When Br₆FeZr [C2/c, no. 15] is calculated with r2SCAN+U+rVV10, the distance between the nearest zirconium and bromine atoms is 2.61 Å and the distance between the nearest iron and bromine atoms is 2.63 Å. We ran r2SCAN+U+rVV10 on C₁₄H₂₈CoNa₂O₂₀ [P1̄, no. 2] and found that its saturation magnetization is 0.063 T. We ran r²SCAN on MgNiSn [Pnma, no. 62] and found that its imaginary part of the dielectric constant due to interband transitions at 3 eV is 14 and its imaginary part of the dielectric constant due to interband transitions at 5 eV is 7.3. We ran r²SCAN on YPt2Au [P4/mmm] and found that its average QTAIM atomic volume of Y is 12.5 Å^3, its average QTAIM atomic volume of Pt is 19.9 Å^3 and its average QTAIM atomic volume of Au is 19.1 Å^3.